Relaxed structures from a DFT study of the reaction F* + H* → HF(g) (recombinative desorption) at two bonded surface atoms (Ge-F and Ge-H) on otherwise H-covered Ge(110)

They can include metastable forms and reference structures, such as a clean host or a free molecule. Learned potentials proposed many of the starting structures, and made any amorphous part.

A slab (FGe60H23), relaxed in r2SCAN+rVV10 with the first 24 atoms held:
84
Lattice="12.0007 0 0 0 11.3144 0 0 0 25" pbc="T T F"
H 0 0.889 6
H 4 0.889 6
H 8.001 0.889 6
H 2 3.354 6
H 6 3.354 6
H 10.001 3.354 6
H 0 6.546 6
H 4 6.546 6
H 8.001 6.546 6
H 2 9.011 6
H 6 9.011 6
H 10.001 9.011 6
Ge 0 0 7.257
Ge 4 0 7.257
Ge 8.001 0 7.257
Ge 2 4.243 7.257
Ge 6 4.243 7.257
Ge 10.001 4.243 7.257
Ge 0 5.657 7.257
Ge 4 5.657 7.257
Ge 8.001 5.657 7.257
Ge 2 9.9 7.257
Ge 6 9.9 7.257
Ge 10.001 9.9 7.257
Ge -0.001 1.415 9.236
Ge 4 1.415 9.237
Ge 8.001 1.415 9.236
Ge 2 2.826 9.236
Ge 6 2.826 9.236
Ge 10 2.828 9.236
Ge 0 7.072 9.237
Ge 4 7.076 9.23
Ge 8 7.073 9.237
Ge 1.999 8.486 9.238
Ge 6.001 8.486 9.238
Ge 10.001 8.484 9.236
Ge 4 0.002 11.231
Ge 8.002 0.001 11.227
Ge 11.999 0.001 11.227
Ge 1.998 4.241 11.229
Ge 6.001 4.241 11.229
Ge 10 4.241 11.229
Ge -0.001 5.657 11.229
Ge 4 5.654 11.215
Ge 8.001 5.657 11.229
Ge 1.998 9.901 11.23
Ge 6.001 9.901 11.23
Ge 10 9.898 11.228
Ge 4 1.409 13.231
Ge 8.003 1.41 13.223
Ge 11.997 1.411 13.223
Ge 1.999 2.824 13.223
Ge 6.001 2.823 13.222
Ge 10 2.828 13.223
Ge -0.001 7.071 13.222
Ge 4 7.09 13.193
Ge 8 7.071 13.221
Ge 1.994 8.492 13.226
Ge 6.006 8.492 13.226
Ge 10 8.486 13.224
Ge 4 5.603 15.123
Ge 1.976 4.249 15.206
Ge 6.024 4.249 15.205
Ge 10 4.257 15.196
Ge 8.008 5.649 15.199
Ge 11.992 5.649 15.2
Ge 2 9.907 15.208
Ge 6 9.907 15.207
Ge 10.001 9.917 15.195
Ge 0.003 11.296 15.196
Ge 4 11.29 15.203
Ge 7.997 11.296 15.195
H 8.003 0.884 16.443
H 11.998 0.885 16.444
H 10 3.362 16.449
H 10.001 9.019 16.446
H 4 0.878 16.451
H 1.998 3.356 16.459
H 6.002 3.356 16.458
H 8.009 6.543 16.452
H 11.991 6.543 16.452
F 4.001 6.676 16.531
H 1.994 9.004 16.452
H 6.005 9.005 16.452
